Calculated properties

* the reaction Ru(C6H6)(chd)* → Ru(chd)* + C6H6* on Ru(0001) precovered with 3.8 NH per nm², 1.59 nm² cell, chd: 1,3-cyclohexadiene: rev-vdW-DF2 (remark: this method missed its lab check on clean surfaces' barriers; the path may rise further; only an estimate, as no saddle converged) activation barrier from the adsorbed reactant 0.97 eV
* BH2OH(a) → BHOH(a) + H(a) on the Mo(321) facet: optB88-vdW//rev-vdW-DF2 (remark: the same calculation in rev-vdW-DF2 missed its lab check) activation barrier from the adsorbed reactant 0.30 eV, energy of the transition state relative to the gas-phase reactant -1.66 eV